Computed values

## barium strontium tantalum oxide (Ba3SrTa2O9) (space group P63/m), +1.6% equibiaxial strain in (0001)
GGA-PBEsol results
calculated direct gap E_g,dir: 4.057 eV